Simulation summary

[r2SCAN] non-crystalline InGaZnO4 formed by cooling at 3 kelvin per picosecond, Ga atom (neighbours O at 1.79, 1.84, 1.89 and 1.95 Å; H at 2.09 Å; nearest metal Ga at 2.90 Å; 2.09 Å from the defect) at interstitial H (charge 0; as H on metal; nearest metals Zn at 1.8 Å, Ga at 2.1 Å, Ga at 2.4 Å, Ga at 2.6 Å and Ga at 3.3 Å) (remark: a learned potential made the glass; the structure isn't a minimum in HSE06; this form is never the stable one in HSE06): s-channel spin population in the atom's projector augmented-wave sphere = -0.006 electrons, l = 1 projected spin population in the atom's PAW augmentation sphere = -0.006 electrons, local d spin magnetization in the PAW sphere = 0.006 electrons